Simulation summary

We ran PBEsol on HSE06 geometries on substitutional Sc in silicon (charge 0, spin 1/2, about Cs symmetry, nucleus: Si with 4 Si at 2.35 to 2.36 Å, 5.56 Å from the atom with the most spin, mean of 3 alike) (remark: sensitive to the k-mesh; the isotropic part lacks core polarization) and found that its ²⁹Si isotropic hyperfine coupling constant is -11.7 MHz and its ²⁹Si anisotropic HFCC A_aniso (A∥ = A_iso + 2A_aniso) is -2.10 MHz.